DFT results

formula & system & functional & remark & result \\
\hline
low-cristobalite SiO$_2$(101) (single-silanol coverage: 4.9 nm⁻²) & cell's unreacted O-H bonds (5, held in place) around the step O-H* + Si(nPr)Cl3 → O-SiCl3* + C3H8, 1.6 nm² cell & PBEsol Born charges & not checked against measurements; the product may have lower forms; rough, from few k-points & integrated molar absorption coefficient summed over their IR stretching bands (after the step, field normal to the surface) 37 km/mol \\
otherwise H-saturated Si(110) surface & cell's unreacted Si-H bonds (9, held in place) around the step GeH3* → GeH* + H2(g) (at two bonded surface atoms (Si-GeH3 and Si-H)), 1.3 nm² cell & PBEsol Born charges & not checked against measurements; rough, from few k-points & integrated molar absorption coefficient summed over their IR stretching bands (before the step, field normal to the surface) 55 km/mol \\
otherwise H-terminated Ge(001)-2×1 & cell's unreacted Ge-H bonds (15, held in place) around the step GeH3* → GeH* + H2(g) (at the two atoms of one dimer (Ge-GeH3 and Ge-H)), 2.6 nm² cell & PBEsol Born charges & not checked against measurements; the product may have lower forms; rough, from few k-points & integrated molar absorption coefficient summed over their IR stretching bands (after the step, field normal to the surface) 334 km/mol \\
hydroxylated α-Al$_2$O$_3$(0001) surface with 15.3 bridging OH groups per nm² & cell's unreacted O-H bonds (19, held in place) around the step O-H* + SiH3(NSi2H6) → O-SiH3* + disilazane, 1.4 nm² cell & PBEsol Born charges & not checked against measurements; the product may have lower forms; rough, from few k-points & integrated molar absorption coefficient summed over their IR stretching bands (after the step, field normal to the surface) 119 km/mol \\